Calculated properties

formula & symmetry & case & functional & volume [Å³ per atom] \\
\hline
Al$_2$Ru & I4/mmm & -2.25% axial strain in the [110] direction & HSE06 hybrid DFT & 13.5 \\